First-principles data

| compound | symmetry | case | method | remark | result |
|---|---|---|---|---|---|
| non-crystalline In-Zn oxide of metal composition In:Zn = 5:1 | - | O atom (neighbours In at 2.00 Å (which has 4 O), In at 2.03 Å (5 O), In at 2.19 Å (5 O); 3.04 Å from the defect) at an O vacancy (charge +2; the missing O was bonded to 1 In and 2 Zn; nearest metals In at 2.4 Å, Zn at 2.4 Å, Zn at 2.7 Å, In at 3.6 Å and In at 3.7 Å) | HSE06 on r²SCAN geometries | such values missed their lab check; a learned potential made the glass | quadrupole coupling C_Q of ¹⁷O 6.11 MHz; field-gradient asymmetry η 0.54 |
| interstitial Ag in amorphous TiN | - | initial guess: largest voids, structure relaxed, mean across sites | r2SCAN | not checked against measurements; a learned potential made the glass; the glass settled further at some sites | solution energy (against bulk Ag) 1.96 eV |
| free-standing (001) slab of polar orthorhombic (Pca21) HfO$_2$ with 8 cation layers | - | polarization along c, 1 F⁻ adsorbed on the positive surface and 1 O replaced by F on the negative surface per 26 Å² cell | r²SCAN+rVV10 | not checked against measurements | effective coordination number in cation layer 1 (counted from the polarization's positive face) 5.5; effective coordination number in cation layer 2 (counted from the polarization's positive face) 6.9; effective coordination number in cation layer 3 (counted from the polarization's positive face) 6.8; effective coordination number in cation layer 4 (counted from the polarization's positive face) 6.8; effective coordination number in cation layer 5 (counted from the polarization's positive face) 6.8; effective coordination number in cation layer 6 (counted from the polarization's positive face) 6.8 |
| freestanding ($\bar{1}$11)-oriented monoclinic HfO$_2$ (P21/c) thin film with a thickness of 6 cation layers | - | 1 substitutional Mg (Hf site, second cation layer) and 1 V_O per 44 Å² supercell, clean slab | r²SCAN+rVV10 | not checked against measurements | mean effective coordination number of Mg 5.8; mean bond length of Mg 2.086 Å; mean Bader charge of Mg 1.70 e; shortest distance from Mg to O vacancy 2.22 Å; mean change in the bond vectors far from the dopants 0.01 Å |
| gas-phase DEA reaction HCHO + e⁻ → HCO⁻ + H | - | - | PBE0-D3(BJ)//ωB97X-D3(BJ) | not checked against measurements | thermochemical threshold energy at 0 K 3.38 eV |
| H$_2$S/NiSi(010) adsorption system, bare substrate, Pnma axes with b < a and b < c | - | adsorbed as the whole molecule, 0.89 per square nanometre | vdW-DF2 | not checked against measurements; the thin slab distorts; the surface is metastable, as it has a lower form; at best metastable, as a reacted form is lower in r2SCAN+rVV10; a bond of the surface opens | adsorption energy (negative if bound) -0.12 eV |
| ZnInGaO4 | R3m | Be on In's site, ordered model, charge -1, Be relaxed off the site, no free-carrier scattering, 1e20 defects/cm³ | r²SCAN + T-matrix and Boltzmann transport | this method missed its lab check on dopants that give free carriers; the real, disordered material conducts heat much less well | mean phonon-defect scattering rate from the mass change alone (0.5 THz) 0.013 ns⁻¹; mean phonon-defect scattering rate from the mass change alone (1 THz) 0.18 ns⁻¹; mean phonon-defect scattering rate from the mass change alone (1.5 THz) 0.88 ns⁻¹; mean phonon-defect scattering rate from the mass change alone (2 THz) 1.8 ns⁻¹; mean phonon-defect scattering rate from the mass change alone (3 THz) 13 ns⁻¹; mean phonon-defect scattering rate from the mass change alone (4 THz) 31 ns⁻¹ |
| the reaction CH2C(CH)O* → CH2C(C)O* + H* on Rh(111) | - | - | optB88-vdW//rev-vdW-DF2 | not checked against measurements | reaction energy (each species adsorbed separately) -0.02 eV |
| HF-dosed SiO$_2$ (0001) surface (α-quartz, initially 9.7 geminal Si-OH per nm²) after adsorption of 0.7 HF per nm² | - | surface area of 1.44 nm² per cell | r²SCAN+rVV10 | from a provisional projection | mean ICOHP of the intact back bonds to O before the modification (surface Si bonded to 1 F of the added atoms) -8.92 eV; mean ICOHP of the intact back bonds to O after the modification (surface Si bonded to 1 F of the added atoms) -9.16 eV |
| Cl-terminated Si(001)-(2×1) with rebonded SB steps | - | reaction H2(g) + Cl* → H* + HCl(g) (exchange with a surface group; the two bonds swap partners) at a surface Si atom that is rebonded to a step, A = 4.73 nm² per surface cell | rev-vdW-DF2//r²SCAN+rVV10 | not checked against measurements | adsorption energy before reaction (negative if bound) -0.08 eV; reaction energy (from the separated reactants to the separated products) 0.77 eV; reaction energy (from the separated reactants to the adsorbed products, before desorption) 0.87 eV |
| Ce-substituted Pbca Hf$_{0.25}$Zr$_{0.75}$O$_2$ (antipolar orthorhombic), Ce/(all cations) = 3.12% | - | zero external stress, random alloy modelled by one Zr$_{24}$Hf$_7$CeO$_{64}$ SQS | r²SCAN+rVV10 | not checked against measurements | calculated band gap (counting any defect levels) 2.54 eV |
| molybdenum phosphide | P$\bar{6}$m2, no. 187 | free-standing 1.12 nm thick (10-10) film, 8 atomic layers thick, different top and bottom surfaces, ordered adsorption of H (9.7 atoms/nm²) on the P-terminated top only, conduction along [1$\bar{2}$10] at 300 K | RPBE on rescaled r²SCAN geometries | not checked against measurements | ballistic conductance per width 7.26 G₀/nm; ballistic conductance per cross-sectional area 0.498 ×10¹⁵ S/m²; ratio to the bulk's ballistic conductance per area 0.825; ratio to the bulk's conductivity (at the same constant relaxation time) 0.580; ratio to the clean film's ballistic conductance (along the same crystal direction) 0.890 |
| lanthanum-doped Hf$_{0.75}$Zr$_{0.25}$O$_2$ in the polar Pca2_1 phase, La on 12.5% of cation sites with compensating V_O on 3.12% of O sites | - | 0 GPa, Hf$_{21}$Zr$_7$La$_4$O$_{62}$ quasirandom supercell, single configuration, single domain, 1-axis on the long axis, 3-axis on the polarization vector as defined from cubic fluorite | HSE06 | not checked against measurements; the polar phase is strongly distorted | elastic constant C44 76 GPa; elastic constant C55 60 GPa; elastic constant C66 80 GPa |
| AlN (wurtzite), B content 16.7% of cation sites | - | zero external stress, single Al$_{40}$B$_8$N$_{48}$ SQS cell, lowest-lying free (unconstrained) switching path found, 48-f.u. cell | PBEsol | not checked against measurements | switching barrier 79.1 meV per formula unit |
| non-crystalline Ga-Zn oxide of metal composition Ga:Zn = 1:2 | - | Ga atom (neighbours O at 1.87, 1.88 and 1.91 Å; H at 1.52 Å; nearest metal Ga at 3.01 Å; 1.52 Å from the defect) at interstitial H (charge -1; as H on metal; nearest metals Ga at 1.5 Å, Zn at 2.2 Å, Zn at 2.3 Å, Zn at 2.9 Å and Zn at 3.4 Å) | HSE06 on r²SCAN geometries | such values missed their lab check; a learned potential made the glass; usually not the lowest form at this charge | quadrupole coupling C_Q of ⁷¹Ga -29.8 MHz; field-gradient asymmetry η 0.50 |
| hydroxylated anatase TiO$_2$(001) surface with a terminal OH density of 4.7 nm⁻² | - | reaction O-H* + AlMe3 → O-AlMe2* + CH4 (first ligand exchange), A = 1.28 nm² per surface cell | HSE06-D3(BJ)//r²SCAN+rVV10 | not checked against measurements; other bonds change too | reaction energy (from the separated reactants to the separated products) -2.53 eV; reaction energy (from the separated reactants to the adsorbed products, before desorption) -2.35 eV |